We ran HSE06 on the (001) surface of Gd2ZrO5 (gadolinium zirconium oxide) [#63] (5.4 Å film) and found that its CBM depth below vacuum is 1.18 eV. We ran LDA on a neutral Nb vacancy (site 4 of 4) in Nb4MoCN4 [P3m1] (40-atom cell, from the pure elements) (remark: doubtful: it includes the strain energy of another functional's geometry) and found that its formation energy E_f is 4.43 eV. We ran r²SCAN on VRu2Zn intermetallic [#225] and found that its a-axis length is 5.962 Å, its ρ is 9.982 g cm⁻³, its avg. NN distance rNN is 2.582 Å and its shortest interatomic distance d_min is 2.582 Å. When Hf3ZrTi2N4 (hafnium zirconium titanium nitride) [#8] is calculated with PBEsol, the calculated band gap is 0.00 eV.